The (031) surface of Ca3Au in Pnma was studied in DFT (r2SCAN), where its workfunction equals 2.9 eV.
KAu2Cd3 in C2/m was studied in DFT (r2SCAN), where its bulk modulus equals 37 GPa.